First-principles data

Calculations on CdS (P63mc) (wurtzite structure, in tension along [10-10], other stresses relaxed) with r2SCAN yield a transverse strain perpendicular to the loading direction and to [-12-10] at 15% tensile strain of -5.6 %, a transverse strain perpendicular to the loading direction and to [-12-10] at 17.5% tensile strain of -7.1 %, a transverse strain perpendicular to the loading direction and to [-12-10] at 19.4% tensile strain of -8.7 %, a transverse strain perpendicular to the loading direction and to [-12-10] at 20% tensile strain of -9.4 % and a transverse strain perpendicular to the loading direction and to [-12-10] at 20.3% tensile strain of -9.8 %.
Calculations on the surface reaction Ti(CH3)Cl3(ad) → Ti(CH3)Cl2(ad) + Cl(ad) on the Si termination of C54-TiSi2(111) in the presence of 17.6 preadsorbed H atoms per nm² (1.36 nm² cell) with r2SCAN+rVV10//rev-vdW-DF2 (remark: the same calculation in rev-vdW-DF2 missed its lab check on clean surfaces' barriers; the layer has a lower arrangement that the search missed; the barrier may be far too high, as the path may not begin at the reactant's lowest pose; the saddle has no imaginary mode on a rigid slab; the surface itself rearranges; the search may have missed a lower arrangement of the layer; may include a further rebuilding of the surface) yield a transition-state energy referenced to the vapor-phase reactant of 0.36 eV and an E_TS(covered) − E_TS(clean), both relative to the gas phase of 0.64 eV.
With r2SCAN+rVV10, we obtain for one Cl2 molecule in SiO2 glass of ordinary density modelled by the bond-switching method (at one cell's bottleneck, in a ring of 8 Si and 8 O atoms, centred 2.34 Å from the nearest atom of the undisturbed glass, closest contact Cl to O 2.75 Å) (remark: the glass is a bond-switching model) a jump length across the barrier of 2.1 Å, a greatest start-to-end displacement of an atom of the glass matrix in the activated hop of 0.2 Å, an activation energy for that single hop out of the shallower well (coarser computational settings) of 0.31 eV and an energy barrier for that single jump from its lower-energy side at coarser settings of 0.79 eV.
Calculations on the reaction Ni(CO)4* → Ni(CO)3* + CO* on Si-terminated NiSi2(111) precovered with 5.2 CH3 per nm² (1.15 nm² cell) with optB88-vdW//rev-vdW-DF2 (remark: the same calculation in rev-vdW-DF2 missed its lab check on clean surfaces' barriers; any barrier to entering the layer is left out) yield a transition-state energy referenced to the vapor-phase reactant of 0.15 eV.
Calculations on a palladium interstitial defect (Pd_i) in rutile GeO2 (in the lowest form on its migration path) with PBEsol (remark: a rival form or path lies close; not checked against measurements) yield a lowest principal value of the force dipole tensor at defect charge q = 0 (positive when it dilates the crystal) of 24.9 eV, a median of the three elastic dipole tensor eigenvalues for the defect with charge 0 (positive when the crystal tends to expand) of 26.0 eV and a P_1 in the 0 charge state (elastic dipole principal values ordered P_1 ≥ P_2 ≥ P_3, positive for dilatation of the crystal) of 34.4 eV.
Calculations on a zirconium–silicon defect pair (Zr_Al–Si_Al) in wurtzite AlN (P63mc) (charge 0, spin 1, about C1 symmetry, nucleus: Al with 4 N at 1.89 to 1.94 Å, 2.8 Å from the atom with the most spin) with DD-PBE0 on HSE06 geometries (remark: the isotropic part lacks core polarization) yield a ²⁷Al Fermi contact coupling A_iso of -2.52 MHz and a ²⁷Al anisotropic hyperfine constant b (A∥ = a + 2b) of 1.99 MHz.
With r2SCAN, we obtain for a Ga atom (bonded to 5 O; 2.36 Å from the defect) at an O vacancy holding one H (charge +1; as H on metal; the missing O was bonded to 3 Ga; nearest metals Ga at 1.9 Å, Ga at 2.1 Å, Ga at 2.4 Å, Ga at 3.4 Å and Ga at 3.6 Å) in amorphous In-Ga-O with In:Ga = 1:5 (remark: not checked against measurements; a learned potential made the glass; includes a lasting rearrangement of the glass; without the cell's charged background, about 0.2 eV higher per unit of positive charge; with the core hole its sign may differ) a ΔE_B(Ga 1s, initial state) with respect to the pristine-film Ga average of 0.19 eV and a defect-induced initial-state shift in the Ga 1s binding energy of the same atom of 0.51 eV.
With RPBE//r2SCAN+rVV10, we obtain for the reaction OH* + N2H4 → NHNH2* + H2O (surface group's replacement) on hydroxylated monoclinic HfO2(-111), with 2.3 terminal OH and 2.3 bridging OH per nm² (1.31 nm² cell) (remark: not checked against measurements) an adsorption energy prior to reaction (negative values indicate binding) of -0.85 eV, a reaction energy after byproduct desorption, relative to the separated reactants of 0.20 eV, an energy change on going from infinitely separated reactants to surface-bound products, before any desorb of -0.06 eV and a gaseous product desorption energy of 0.27 eV.
Calculations on Cl trapped at a vacancy of Ti in Ti2AlC (P63/mmc) (Cl next to 3 Ti, one Al atom moved from its own site to a site of Ti, including the vacancy's formation, Cl taken from HCl with release of H2, removed Ti referred to the pure element) with r2SCAN (remark: not checked against measurements) yield a solution energy without ZPE correction of 2.57 eV and a zero-point-corrected energy of solution ΔE_sol of 2.56 eV.
With RPBE//rev-vdW-DF2, we obtain for the reaction Al(N(CH3)2)(CH3O)* → Al(N(CH3)2)* + CH3O* on Al-terminated D023-ZrAl3(110) (remark: this method puts whole depositions too far uphill) a ΔE_r (each adsorbed species calculated separately) of 0.15 eV.
Calculations on an O atom (bonded to 2 Ga and 1 Zn; 3.00 Å from the defect) (the lower in coupling of 2 such) at an O vacancy holding one H (charge +1; as H on metal; the missing O was bonded to 1 In, 2 Ga and 1 Zn; nearest metals Ga at 1.8 Å, In at 2.3 Å, Ga at 2.8 Å, Zn at 2.9 Å and Zn at 3.2 Å) in amorphous In-Ga-Zn oxide (In:Ga:Zn = 1:4:1) with LAK on r2SCAN geometries (remark: such values missed their lab check; a learned potential made the glass) yield a C_Q(¹⁷O) of 4.59 MHz.
With LAK on r2SCAN geometries, we obtain for an H atom (neighbours Ga at 1.64 Å (which has 3 O), In at 2.29 Å (5 O); nearest O at 2.60 and 2.70 Å) at an O vacancy holding two H (charge +2; as one H on metal and a hydroxyl; the missing O was bonded to 2 In and 2 Ga; nearest metals Ga at 1.7 Å, In at 2.3 Å, In at 2.4 Å, Ga at 2.6 Å and In at 3.5 Å) in amorphous In-Ga-Zn oxide (In:Ga:Zn = 3:2:1) (remark: such values missed their lab check, which had only other elements; a learned potential made the glass) a NQCC C_Q for ²H of 0.059 MHz and an electric-field-gradient (EFG) asymmetry η of 0.28.